| Crystal | Space group | Method | Result |
|---|---|---|---|
| Tl₃ReClF₆ | P4/mbm | r²SCAN | electron density of states mass 0.67 m_e; effective density of conduction states at 300 K 1.4e+19 per cm³; distance to the next conduction band of its spin 0.00 eV; distance to the conduction bottom of the other spin 0.04 eV; hole mass 37 m_e; hole density of states mass 19 m_e |
| GdSbI₆ | C2 | r²SCAN+rVV10 | electron density of states mass 25 m_e; effective density of conduction states at 300 K 3.1e+21 per cm³; distance to the next conduction band of its spin 0.00 eV; distance to the conduction bottom of the other spin 0.32 eV; hole mass 1.3 m_e; hole mass within layers 1.2 m_e |
| Li₂P₂S₆ | C2/m | r²SCAN | electron density of states mass 1.8 m_e; effective density of conduction states at 300 K 6.1e+19 per cm³; distance to the next conduction band 0.78 eV; hole mass 1.2 m_e; hole density of states mass 1.4 m_e; effective density of valence states at 300 K 4.3e+19 per cm³ |
| AgCoF₆ | P1̄ | r²SCAN+U+rVV10 | electron density of states mass 10 m_e; effective density of conduction states at 300 K 8.3e+20 per cm³; distance to the next conduction band of its spin 0.06 eV; hole mass 2.8 m_e; hole density of states mass 4.9 m_e; effective density of valence states at 300 K 2.8e+20 per cm³ |
| Cs₂AmCl₄ | I4/mmm | r²SCAN+rVV10 | electron density of states mass 0.78 m_e; effective density of conduction states at 300 K 1.7e+19 per cm³; distance to the next conduction band of its spin 0.03 eV; distance to the conduction bottom of the other spin 0.17 eV; hole mass 2.9 m_e; hole density of states mass 4.0 m_e |
| BiCd₂InO₆ | R3 | r²SCAN | electron density of states mass 0.17 m_e; effective density of conduction states at 300 K 1.8e+18 per cm³; distance to the next conduction band 4.15 eV; hole mass 4.2 m_e; hole density of states mass 12 m_e; effective density of valence states at 300 K 1.1e+21 per cm³ |
| Re₂O₄Cl₅ | P1̄ | r²SCAN+rVV10 | electron density of states mass 19 m_e; effective density of conduction states at 300 K 2.1e+21 per cm³; distance to the next conduction band of its spin 0.02 eV; hole mass 49 m_e; hole density of states mass 18 m_e; effective density of valence states at 300 K 1.9e+21 per cm³ |
| Li₃MnAl₂O₆ | P1̄ | r²SCAN+U | electron density of states mass 5.0 m_e; effective density of conduction states at 300 K 2.8e+20 per cm³; distance to the next conduction band of its spin 0.02 eV; distance to the conduction bottom of the other spin 1.97 eV; hole mass 7.1 m_e; hole density of states mass 6.6 m_e |
| RaAg₂GeS₄ | I4̄2m | r²SCAN | electron density of states mass 0.23 m_e; effective density of conduction states at 300 K 2.7e+18 per cm³; distance to the next conduction band 2.20 eV; hole mass 0.65 m_e; hole density of states mass 0.64 m_e; effective density of valence states at 300 K 1.3e+19 per cm³ |
| C₁₃H₁₄BrNO | P1̄ | r²SCAN+rVV10 | electron density of states mass 8.6 m_e; effective density of conduction states at 300 K 6.3e+20 per cm³; distance to the next conduction band 0.02 eV; hole mass 41 m_e; hole density of states mass 16 m_e; effective density of valence states at 300 K 1.5e+21 per cm³ |
| ZnGe₂Cl₆ | C2/c | r²SCAN+rVV10 | electron density of states mass 2.1 m_e; effective density of conduction states at 300 K 7.6e+19 per cm³; distance to the next conduction band 0.00 eV; hole mass 1.2 m_e; hole density of states mass 2.0 m_e; effective density of valence states at 300 K 7.1e+19 per cm³ |
| AgCl₃ | R3̄m | r²SCAN+rVV10 | electron density of states mass 0.65 m_e; effective density of conduction states at 300 K 1.3e+19 per cm³; distance to the next conduction band 3.80 eV; hole mass 1.4 m_e; hole density of states mass 3.1 m_e; effective density of valence states at 300 K 1.4e+20 per cm³ |
| SbSeF | P3m1 | r²SCAN+rVV10 | electron density of states mass 0.22 m_e; effective density of conduction states at 300 K 2.6e+18 per cm³; distance to the next conduction band 2.02 eV; hole mass 0.58 m_e; hole density of states mass 1.2 m_e; effective density of valence states at 300 K 3.3e+19 per cm³ |
| In₃Ga₂F₉ | R3̄c | r²SCAN | electron density of states mass 0.86 m_e; effective density of conduction states at 300 K 2e+19 per cm³; distance to the next conduction band 0.30 eV; hole mass 5.6 m_e; hole density of states mass 9.2 m_e; effective density of valence states at 300 K 7.1e+20 per cm³ |
| CaCu₂SiS₄ | I4̄2m | r²SCAN | electron density of states mass 1.1 m_e; effective density of conduction states at 300 K 2.9e+19 per cm³; distance to the next conduction band 0.11 eV; hole mass 0.98 m_e; hole density of states mass 1.6 m_e; effective density of valence states at 300 K 4.9e+19 per cm³ |
| Ca₂MnP₂ | Ibam | r²SCAN | electron density of states mass 0.76 m_e; effective density of conduction states at 300 K 1.7e+19 per cm³; distance to the next conduction band of its spin 0.03 eV; hole mass 1.6 m_e; hole density of states mass 2.7 m_e; effective density of valence states at 300 K 1.1e+20 per cm³ |
| NaLi₂Mg₂SbO₆ | C2/m | r²SCAN | electron density of states mass 0.47 m_e; effective density of conduction states at 300 K 8.2e+18 per cm³; distance to the next conduction band 3.46 eV; hole mass 4.0 m_e; hole density of states mass 12 m_e; effective density of valence states at 300 K 1e+21 per cm³ |
| MgMn₅O₈ | I4̄m2 | r²SCAN+U | electron density of states mass 2.0 m_e; effective density of conduction states at 300 K 6.9e+19 per cm³; distance to the next conduction band of its spin 0.05 eV; distance to the conduction bottom of the other spin 0.02 eV; hole mass 3.7 m_e; hole density of states mass 5.3 m_e |
| SrLaAgS₃ | Pnma | r²SCAN | electron density of states mass 2.0 m_e; effective density of conduction states at 300 K 7.2e+19 per cm³; distance to the next conduction band 0.00 eV; hole mass 0.91 m_e; hole density of states mass 0.89 m_e; effective density of valence states at 300 K 2.1e+19 per cm³ |
| Cs8O3Cl2 | C2/m | r²SCAN+rVV10 | electron density of states mass 0.46 m_e; effective density of conduction states at 300 K 7.8e+18 per cm³; distance to the next conduction band 1.00 eV; hole mass 8.4 m_e; hole density of states mass 10 m_e; effective density of valence states at 300 K 8.2e+20 per cm³ |
| Na₂Cd₂IrO₆ | C2/m | r²SCAN | electron density of states mass 3.9 m_e; effective density of conduction states at 300 K 1.9e+20 per cm³; distance to the next conduction band of its spin 0.26 eV; hole mass 2.7 m_e; hole density of states mass 4.7 m_e; effective density of valence states at 300 K 2.6e+20 per cm³ |
| Fr₂NaNpCl₆ | Fm3̄m | r²SCAN+rVV10 | electron density of states mass 23 m_e; effective density of conduction states at 300 K 2.7e+21 per cm³; distance to the next conduction band of its spin 0.00 eV; distance to the conduction bottom of the other spin 0.82 eV; hole mass 17 m_e; hole density of states mass 16 m_e |
| Sr₂RhO₅ | Pnma | r²SCAN | electron density of states mass 6.9 m_e; effective density of conduction states at 300 K 4.6e+20 per cm³; distance to the next conduction band of its spin 0.00 eV; hole mass 13 m_e; hole density of states mass 15 m_e; effective density of valence states at 300 K 1.5e+21 per cm³ |
| K₅O₂Br | Cmcm | r²SCAN+rVV10 | electron density of states mass 0.46 m_e; effective density of conduction states at 300 K 7.7e+18 per cm³; distance to the next conduction band 0.64 eV; hole mass 14 m_e; hole density of states mass 18 m_e; effective density of valence states at 300 K 1.9e+21 per cm³ |